Within HSE06 + spin-orbit coupling, holes in pretulite (scandium(III) phosphate) is found to have a Seebeck coefficient S at room temperature and doping concentration 1e+18 cm⁻³ of 643 uV/K, a Seebeck coefficient S at room temperature and doping concentration 1e+19 cm⁻³ of 445 uV/K, a Seebeck coefficient S at room temperature and doping concentration 1e+20 cm⁻³ of 251 uV/K and a Seebeck coefficient S at room temperature and doping concentration 1e+21 cm⁻³ of 92 uV/K.